Computed values

1. Pt4AlGa3Ge4 (platinum aluminum gallium germanide) (P-43m): PET-MAD-S 1.6 (machine-learned potential) ΔEf -0.53 eV atom⁻¹